First-principles data

[DFT-PBEsol] Ti3La6O2 [I4/mmm, #139]: lowest ω_opt(Γ) (< 0 if imaginary) = 45.13 cm^-1
[PET-MAD-S 1.6 (machine-learned potential)] Ti2SiGe3 [P3m1] (remark: doubtful: it relaxed to a cell whose proportions differ from the given one's by over 8%): lowest ω_opt(Γ) (< 0 if imaginary) = -54.52 cm^-1
[PET-MAD-S 1.6 (machine-learned potential)] Al4CuPtY2 [Amm2, #38]: lowest ω_opt(Γ) (< 0 if imaginary) = 99.08 cm^-1
[DFT-PBEsol] Mg5Ni [P4/mmm]: lowest ω_opt(Γ) (< 0 if imaginary) = 92.92 cm^-1, phonon-limited basal-plane resistivity at 300 K = 5.458 uOhm cm, 300 K lattice-scattering resistivity along c = 6.426 uOhm cm, e-ph coupling constant = 0.231, electronic mean free path at T = 300 K = 19.10 nm
[DFT-PBEsol] Al6InSb3As4 [C2/m, #12], at 8 GPa: lowest ω_opt(Γ) (< 0 if imaginary) = 49.29 cm^-1
[DFT-PBEsol] AlGa2Sb3 [I-4m2, #119], +2.4% axial strain in the [100] direction: lowest ω_opt(Γ) (< 0 if imaginary) = 49.52 cm^-1, lattice thermal conductivity at 300 K, averaged over x, y and z = 29.22 W/mK, κL (⊥ c, 300 K) = 30.58 W/mK, mean κ_lat of the monoisotopic crystal at T = 300 K = 29.81 W/mK
[r²SCAN+D3(BJ)] ZnNbI4 [C2/m, #12]: lowest ω_opt(Γ) (< 0 if imaginary) = 57.65 cm^-1
[DFT (LDA)] InSc7 [Fm-3m, #225]: lowest ω_opt(Γ) (< 0 if imaginary) = 83.54 cm^-1
[DFT-PBEsol] AlV3Nb2 [R-3m, #166], +2.4% equibiaxial strain in (11-20): lowest ω_opt(Γ) (< 0 if imaginary) = 126.1 cm^-1
[DFT-HSE06] AuLa3S6 [P-1, #2], -3.6% equibiaxial strain in (001): lowest ω_opt(Γ) (< 0 if imaginary) = 47.97 cm^-1
[DFT-PBEsol] SrAg2GaGe [I4mm]: lowest ω_opt(Γ) (< 0 if imaginary) = 50.20 cm^-1
[PET-OMat-S (machine-learned potential)] Al4Cu2PtIr [P3m1, #156]: lowest ω_opt(Γ) (< 0 if imaginary) = 72.79 cm^-1
[DFT-PBEsol] Pd3Au4 [I4/mmm, #139], in the Au4Cu3 lattice: lowest ω_opt(Γ) (< 0 if imaginary) = 73.07 cm^-1
[DFT-HSE06] SnBe2GeAs4 [I-4, #82], -1% equibiaxial strain in (001): lowest ω_opt(Γ) (< 0 if imaginary) = 92.38 cm^-1
[DFT-r2SCAN] LuKSe2 [P-3m1, #164], +1% equibiaxial strain in (10-10): lowest ω_opt(Γ) (< 0 if imaginary) = 76.87 cm^-1, relative permittivity εr (electronic contribution, averaged over directions) = 4.934, long-wavelength refractive index n∞ averaged over polarisation directions = 2.221
[PET-OMat-S+D3(BJ) (machine-learned potential)] Al2MgTe4 [R-3m, #166]: lowest ω_opt(Γ) (< 0 if imaginary) = 29.28 cm^-1
[DFT-r2SCAN] SnAg5 [C2, #5], -3% equibiaxial strain in (100): lowest ω_opt(Γ) (< 0 if imaginary) = 64.71 cm^-1
[DFT-PBEsol] half-Heusler PtTiGe [F-43m, #216], +1.5% axial strain in the [110] direction: lowest ω_opt(Γ) (< 0 if imaginary) = 192.7 cm^-1, relative permittivity εr (electronic contribution, averaged over directions) = 19.33, long-wavelength refractive index n∞ averaged over polarisation directions = 4.396
[DFT-r2SCAN] A15 PtV3 [Pm-3n, #223], -1.5% axial strain in the [110] direction: lowest ω_opt(Γ) (< 0 if imaginary) = 90.28 cm^-1
[DFT-r2SCAN] In4NAs2P [R3m, #160]: lowest ω_opt(Γ) (< 0 if imaginary) = 35.16 cm^-1
[optB88-vdW] CaBa4Se5 [R-3m, #166]: lowest ω_opt(Γ) (< 0 if imaginary) = 41.68 cm^-1
[PET-OMat-S (machine-learned potential)] AlMn3Cr2 [P4/mmm, #123], at 20 GPa: lowest ω_opt(Γ) (< 0 if imaginary) = 157.2 cm^-1
[rVV10] Ti2HfTe6 [P-31m, #162], -3% equibiaxial strain in (0001): lowest ω_opt(Γ) (< 0 if imaginary) = 68.80 cm^-1
[DFT-PBEsol] RbNaO6 [C2/m]: lowest ω_opt(Γ) (< 0 if imaginary) = -84.43 cm^-1
[DFT-r2SCAN] PbK2I4 [C2/m, #12]: lowest ω_opt(Γ) (< 0 if imaginary) = 35.54 cm^-1
[r²SCAN+D3(BJ)] ZnK2GeO4 [I-4, #82]: lowest ω_opt(Γ) (< 0 if imaginary) = 111.2 cm^-1, relative permittivity εr (electronic contribution, averaged over directions) = 2.962, long-wavelength refractive index n∞ averaged over polarisation directions = 1.721, optical anisotropy Δn (ne − no) = -0.032
[PET-OMat-S (machine-learned potential)] RuRh2Ga3 [P4/mmm]: lowest ω_opt(Γ) (< 0 if imaginary) = 78.02 cm^-1
[DFT-HSE06] In3YSb2S6 [Cm]: lowest ω_opt(Γ) (< 0 if imaginary) = 31.04 cm^-1
[r²SCAN+D4] Ba2SeH2 [P-3m1, #164], at 4 GPa: lowest ω_opt(Γ) (< 0 if imaginary) = 79.67 cm^-1, relative permittivity εr (electronic contribution, averaged over directions) = 4.322, long-wavelength refractive index n∞ averaged over polarisation directions = 2.079, optical anisotropy Δn (ne − no) = -0.006
[DFT-r2SCAN] Ge2BiSbS5 [Cm, #8], in the Ge2BiSbSe5 lattice: lowest ω_opt(Γ) (< 0 if imaginary) = -124.0 cm^-1
[DFT-PBEsol] NbRuIrMo [Pmmm]: lowest ω_opt(Γ) (< 0 if imaginary) = 120.1 cm^-1
[DFT (LDA)] BiIn4Sb3 [I4mm, #107], at 2 GPa: lowest ω_opt(Γ) (< 0 if imaginary) = 32.50 cm^-1